β-Si3N4(0001) bearing 6.0 NH2 groups and 6.0 NH groups per nm², reaction N-MoF5* + N2H4 → N-MoF4(NHNH2)* + HF (co-reactant's ligand exchange; following N-H* + MoF6 → N-MoF5* + HF; the grafted Mo is bonded to one N of the surface; one surface proton has also moved), cell cross-section 1.50 nm² parallel to the surface; r2SCAN+rVV10; bond distance of the new Mo-N bond in the product state 1.96 Å